Simulation summary

compound; case; method; remark; grafting energy per molecule from the vapour onto the ungrafted surface (favourable when negative) [eV]; area-normalised energy of reaction between the uncoated substrate and the vapour (negative when exothermic) [eV/nm²]; bare-surface work function Φ0 [eV]
bare (100)-oriented TiN surface; ordered monolayer of the alkyne C20H38 (R-C≡CH → RCC* + ½ H2, R = octadecyl), 4.48 molecules per nm², 2 per cell; rev-vdW-DF2; not checked against measurements; -1.80; -8.1; 3.19